When a HfAuCuIn(110) slab [F-43m, No. 216] (4.6 Å thick) is calculated with PBEsol, the surface formation energy is 1.3 J/m2.